First-principles data

formula & system & theory & remark & activation energy (Ea) relative to the adsorbed reactant state [eV] & transition-state energy referenced to the vapour-phase reactant [eV] \\
\hline
surface reaction H2O2_ads → OOH_ads + H_ads on Rh(111) with 9.9 × 10¹⁴ cm⁻² of preadsorbed CO & 1.01 nm² of surface per periodic cell & r2SCAN+rVV10//rev-vdW-DF2 & the same calculation in rev-vdW-DF2 missed its lab check on clean surfaces' barriers; the slab's lower magnetic state isn't used & 1.02 & 0.07 \\
reaction AlH3(N(CH3)3)* → AlH3* + N(CH3)3* on Ru(0001) precovered with 3.1 Me-amd per nm² & 1.59 nm² cell, Me-amd: N,N'-dimethylacetamidinate & r2SCAN+rVV10//rev-vdW-DF2 & the same calculation in rev-vdW-DF2 missed its lab check on clean surfaces' barriers; the barrier may be too high, as the path starts above the reactants' lowest state & 0.89 & -1.99 \\